Computed values

r2SCAN predicts that a Zn atom (bonded to 4 O at 1.93 to 2.11 Å) in amorphous InGaZnO<sub>4</sub> quenched at 3 K/ps (pristine, quenched model 1) (remark: such values missed their lab check; a learned potential made the glass) has a ⁶⁷Zn NQCC (C_Q) of 31.1 MHz and an EFG tensor asymmetry of 0.42.